Simulation summary

* tetragonal Pt-Au compound Pt4Au (110) surface (space group I4/m), d_slab = 13.3 Å: r2SCAN surface energy 2.1 J/m2
* YbAgBi (space group P63mc), (11-20) surface, 9.6 Å film: HSE06 (remark: doubtful: it includes the strain energy of another functional's geometry) surface energy 0.7 J/m2